Calculations on Au3Ca2Ge2 (C2/m) with r²SCAN yield a 5d-projected electron count per Au site in the occupied bands of 9.7, a gold 5d band centre (filled states only, Fermi level at zero) of -4.91 eV, a 4s-projected electron count per Ge site in the occupied bands of 1.7, a germanium 4s band centre (filled states only, Fermi level at zero) of -8.54 eV, a 4p-projected electron count per Ge site in the occupied bands of 3.5 and a germanium 4p band centre (filled states only, Fermi level at zero) of -2.95 eV.
With r²SCAN, we obtain for AsSc4Se2 (Cmcm) a 3d-projected electron count per Sc site in the occupied bands of 2.0, a scandium 3d band centre (filled states only, Fermi level at zero) of -2.32 eV, a 4s-projected electron count per As site in the occupied bands of 1.6, an arsenic 4s band centre (filled states only, Fermi level at zero) of -11.53 eV, a 4p-projected electron count per As site in the occupied bands of 4.1 and an arsenic 4p band centre (filled states only, Fermi level at zero) of -3.46 eV.